Crystal & System & Method & Remark & Bond length F-C [Å] & Height above the adsorbate-free surface's top heavy atom [Å] \\
\hline
Mo(110), with half a layer of O in threefold hollows (2×1) & F atom (bonded to C; one of 6 alike) of intact adsorbed hexafluoroacetylacetone (enol), coverage 0.89 per nm² & r2SCAN+rVV10 & at best metastable, as a reacted form is lower & 1.35 & 1.9 \\